Calculated properties

compound	symmetry	system	functional	phonon thermal conductivity in the a direction inside one 100 nm grain [W m⁻¹ K⁻¹]	b-axis κ$_{ph}$ within one 100 nm crystallite [W m⁻¹ K⁻¹]	c-axis lattice thermal conductivity of a single 100 nm grain [W m⁻¹ K⁻¹]
PbFeP$_{2}$O$_{7}$	P2$_{1}$/c	absolute temperature 300 K	r2SCAN+U	0.93	1.3	0.86
DyCrTeO$_{6}$	P-31c	absolute temperature 300 K	r2SCAN+U	7.7	7.7	6.1
La2InSbO7	Imma	at 300 K	r2SCAN meta-GGA	2.9	3.4	3.0
CdInSbS	R3m	absolute temperature 600 K	r2SCAN+rVV10	1.8	1.8	1.4
BaCa$_{2}$Ti$_{2}$H$_{14}$	I4/mmm	absolute temperature 600 K	r2SCAN meta-GGA	2.8	2.8	2.9
La$_{4}$N$_{2}$S$_{3}$	Pnnm	absolute temperature 600 K	r2SCAN meta-GGA	0.94	1.0	2.6
NbBO$_{4}$	I4$_{1}$/amd	absolute temperature 300 K	r2SCAN meta-GGA	17	17	21
HfTaMoO$_{6}$	P-31c	absolute temperature 300 K	r2SCAN+U	6.7	6.7	4.9
ScSbO$_{4}$	Cmmm	absolute temperature 600 K	r2SCAN meta-GGA	8.9	6.4	17
Cd$_{2}$GeAs$_{4}$	Pnma	absolute temperature 600 K	r2SCAN meta-GGA	0.70	1.2	0.93
Ag2FeGeS4	I-4	at 300 K	r2SCAN meta-GGA	0.74	0.74	0.65
LaIn$_{3}$S$_{6}$	P2$_{1}$/m	absolute temperature 300 K	r2SCAN meta-GGA	0.92	1.5	0.67